Simulation summary

Within DFT (PBEsol), KLiWO₄ (I4̄) is found to have a ΔHf of -2.20 eV/atom.

TiNb3S4Se4 (P3m1) was studied in rVV10, where its DOS within ~0.4 eV of EF equals 0.580 states/eV per atom, its spin polarization ratio near the Fermi energy equals -5.79 % and its largest local spin magnetic moment μ_spin equals 0.320 Bohr magnetons.

RbKS5 (Cm) was studied in r2SCAN meta-GGA, where its volume per atom equals 31.1 Å3/atom.

Within SevenNet-0 (machine-learned potential), VMoB₂ (Amm2) is found to have an isotropic shear modulus μ (Hill approximation) of 74.26 GPa, a Young's modulus (Voigt–Reuss–Hill average) of 202.1 GPa, a Hill-averaged Poisson ratio of 0.361, a longitudinal wave velocity of the polycrystalline aggregate of 6.913 km/s, an isotropic aggregate VS of 3.226 km/s and an elastic-constant Debye temperature TD of 505.3 K.

Within DD-RSH-CAM, CuAl₃As₂Te₂ (P4̄m2) is found to have a calculated band-gap energy of 1.72 eV.

MoCr2Ge (Ama2) (-3% biaxial strain in the (010) plane) was studied in MS2, where its DOS within ~0.2 eV of EF equals 0.628 states/eV per atom.

Ni₅Si (P6̄2m) (+2.25% uniaxial strain parallel to [112̄0]) was studied in PET-MAD-S 1.6 (machine-learned potential), where its energy relative to the unstrained structure equals 3.512 meV atom⁻¹ and its axial stress under uniaxial loading (tensile positive) equals 4.783 GPa.

Within MACE-MPA-0 (machine-learned potential), CoCu3Al6 (P3m1) (-0.5% uniaxial strain along [1-100]) is found to have a volume per atom of 14.4 Å3/atom.

Within DFT (PBEsol), Mo4AuGeC2 (P-6m2) is found to have a density ρ of 10.53 g/cm³, an average nearest-neighbour interatomic distance of 2.263 Å, an a-axis length of 3.092 Å, a c of 12.90 Å and a ⟨d⟩ from the Mo site to its 3 NNs of 2.103 Å.

Rb₂CsRhF₆ (Fm3̄m) was studied in DFT (PBEsol), where its ΔHf equals -2.32 eV/atom.

Rb₅CuAs₂ (R3̄m) was studied in HSE06 hybrid DFT, where its density ρ equals 3.762 g/cm³, its average nearest-neighbour interatomic distance equals 3.118 Å, its a-axis length equals 5.977 Å, its c equals 27.42 Å and its average distance from the Rb site to its first coordination shell equals 3.889 Å.

La₃CoO (Pm3̄m) was studied in r2SCAN meta-GGA, where its DOS within ~0.2 eV of EF equals 1.107 states/eV per atom, its spin polarization ratio near the Fermi energy equals -11.55 % and its largest local spin magnetic moment μ_spin equals 2.024 Bohr magnetons.